Simulation summary

a-InGaZnO4 cooled at a rate of 270 × 10¹² K/s, Zn atom (bonded to 4 O; 3.89 Å from the defect) at interstitial H (charge -1; as a hydroxyl; nearest metals Ga at 2.5 Å, Ga at 2.6 Å, Zn at 2.6 Å, Ga at 2.8 Å and Zn at 2.9 Å) by DFT (r2SCAN) (remark: not checked against measurements; a learned potential made the glass; it may ionize in a larger cell; metals trap two of the electrons, and in HSE06 such forms are almost never as stable as charge +1; without the cell's charged background, about 0.2 eV higher per unit of positive charge; with the core hole its sign may differ) -> initial-state Zn 1s binding-energy shift (relative to its element's mean in the defect-free film) 0.38 eV, initial-state Zn 1s binding-energy shift (relative to the same atom without the defect) 0.38 eV